First-principles data

At the DFT (r2SCAN) level, Y2AgCuO4 (#187) shows an electron band mass of 1.00 m_0.

At the r²SCAN+rVV10 level, Fr2LiSbBr6 (#225) shows an electron band mass of 0.52 m_0.

At the r²SCAN+rVV10 level, K2AgRhBr6 (#164) shows an electron band mass of 1.00 m_0.

According to r²SCAN+U+rVV10, KAg2MnCl8 (#2) has an electron band mass of 1.40 m_0.

At the DFT (r2SCAN) level, α-silver(II) sulfate (#15) shows an electron band mass of 3.30 m_0.

At the r²SCAN+rVV10 level, CaAu2F12 (P-4m2) shows an electron band mass of 1.90 m_0.

At the DFT (r2SCAN) level, Ba2PoO4 (#139) shows an electron band mass of 0.16 m_0.

At the r²SCAN+rVV10 level, Fr2VTeSe2 (C2/m) shows an electron band mass of 5.60 m_0.

At the DFT (r2SCAN) level, Rb2PbCdF6 (Fm-3m) shows an electron band mass of 0.71 m_0.

According to r²SCAN+U, HgNiOsO6 (#149) has an electron band mass of 0.92 m_0.

According to r²SCAN+rVV10, C10H10Br4MnN2 (#15) has an electron band mass of 14.00 m_0.

At the DFT (r2SCAN) level, Cu2FeSiS4 (#121) shows an electron band mass of 4.20 m_0.